Calculated properties

| Compound | Space group | Method | Volume [Å³/atom] |
|---|---|---|---|
| LuAu7Sc6O14 | P63/m | r²SCAN | 14.1 |
| Zr2LuRbO6 | R-3, no. 148 | r²SCAN | 19.0 |
| PtPd2Nb | Pmmn, no. 59 | r²SCAN | 15.4 |
| SnPdSc | P-62c, no. 190 | r²SCAN | 19.4 |